Calculated properties

gallium(III) antimonide (F$\bar{4}$3m), relaxed [100] tensile loading at a fixed hydrostatic pressure of −2 GPa, stress and strain measured from equilibrium at that pressure by r²SCAN => strain enthalpy (at 1% tensile strain) 0.6 meV/atom, strain enthalpy (at 2.5% tensile strain) 3.6 meV/atom, strain enthalpy (at 5% tensile strain) 14.3 meV/atom, strain enthalpy (at 7.5% tensile strain) 32.1 meV/atom, strain enthalpy (at 10% tensile strain) 56.7 meV/atom, strain enthalpy (at 12.5% tensile strain) 87.4 meV/atom
tantalum trialuminide (I4/mmm), D0₂₂ lattice at a fixed pressure of 8 GPa, sheared on the (001) plane along [010], other stress components relaxed, stress and strain referenced to the compressed state by r²SCAN (remark: past the first instability in r2SCAN) => strain enthalpy (at 24.5% shear strain) 306.6 meV/atom, strain enthalpy (at 28% shear strain) 376.8 meV/atom, strain enthalpy (at 31.5% shear strain) 444.3 meV/atom
ruthenium monosilicide (Pm$\bar{3}$m), relaxed [111] tensile loading at a fixed hydrostatic pressure of −2 GPa, stress and strain measured from equilibrium at that pressure by r²SCAN (remark: past the first instability in r2SCAN) => strain enthalpy (at 22.5% tensile strain) 238.1 meV/atom, strain enthalpy (at 25% tensile strain) 273.1 meV/atom, strain enthalpy (at 27.5% tensile strain) 307.4 meV/atom, strain enthalpy (at 30% tensile strain) 341.1 meV/atom, strain enthalpy (at 32.5% tensile strain) 374.1 meV/atom
boron monoarsenide (F$\bar{4}$3m), relaxed [111] tensile loading at a fixed hydrostatic pressure of −2 GPa, stress and strain measured from equilibrium at that pressure by r²SCAN => strain enthalpy (at 1% tensile strain) 1.4 meV/atom, strain enthalpy (at 2.5% tensile strain) 8.5 meV/atom, strain enthalpy (at 5% tensile strain) 32.4 meV/atom, strain enthalpy (at 7.5% tensile strain) 69.0 meV/atom, strain enthalpy (at 10% tensile strain) 115.3 meV/atom, strain enthalpy (at 12.5% tensile strain) 168.1 meV/atom